First-principles data

Crystal, Symmetry, System, Functional, Calculated smallest direct gap [eV]
cubic CaSiO3 perovskite, Pm-3m, -1% uniaxial strain along [001], DSH, 8.426
TlPS₂Se₂, No. 1, -, N12, 1.117
AuBaO₂, No. 12, -, DSH, 3.824
Li₂KCsTe₂, No. 164, -, DFT-r2SCAN, 2.956
ordered In₀.₂₅Al₀.₇₅P, No. 160, with the lattice vectors of InAl₃As₄, DD-r2SCANH, 2.500
ZnHg₂SeTe₂, No. 44, -, DFT-HSE06, 0.352
Al₅ScN₆, No. 115, -, DFT-PBEsol, 2.702
Li₃PTe₄, No. 121, -, DFT-HSE06, 1.857